Crystal	Symmetry	Case	Functional	Result
monoclinic In3Y6PN2	C2/m	-	DFT (r2SCAN)	lowest q = 0 optical phonon frequency ν_opt (minus sign if imaginary) 52.67 cm-1
Ga2Al3N5	R3m	-	DFT-PBEsol	lowest q = 0 optical phonon frequency ν_opt (minus sign if imaginary) 105.3 cm-1; ⟨ε∞⟩ 5.102; directionally averaged lattice thermal conductivity κL at room temperature 111.5 W m-1 K-1; basal-plane (⊥ c) lattice thermal conductivity at room temperature 140.0 W m-1 K-1; orientation-averaged phonon thermal conductivity at room temperature for isotopically pure material 119.5 W m-1 K-1; orientationally averaged refractive index in the long-wavelength limit 2.259
rhombohedral Ge5SSe2Te2	R3m	(0001)-plane biaxial strain: +1%	DFT (r2SCAN)	lowest q = 0 optical phonon frequency ν_opt (minus sign if imaginary) 34.31 cm-1
orthorhombic calcium platinum lead oxide CaPtPb2O6	Cmmm	+4.5% axial strain in the [100] direction	DFT (r2SCAN)	lowest q = 0 optical phonon frequency ν_opt (minus sign if imaginary) 52.60 cm-1
cubic Mg4TeSe3	Pm-3m	(111)-plane biaxial strain: -2%	HISS	lowest q = 0 optical phonon frequency ν_opt (minus sign if imaginary) 61.95 cm-1
hexagonal titanium germanide TiGe	P-6m2	at the lattice parameters of SnGe	DFT-PBEsol	lowest q = 0 optical phonon frequency ν_opt (minus sign if imaginary) -45.87 cm-1
rhombohedral BGa4P4Sb	R3m	-	DFT (r2SCAN)	lowest q = 0 optical phonon frequency ν_opt (minus sign if imaginary) 43.76 cm-1
hexagonal rubidium cadmium zinc antimonide Rb2CdZnSb2	P-6m2	-	PET-MAD-S 1.6+D3(BJ) (machine-learned potential)	lowest q = 0 optical phonon frequency ν_opt (minus sign if imaginary) 40.28 cm-1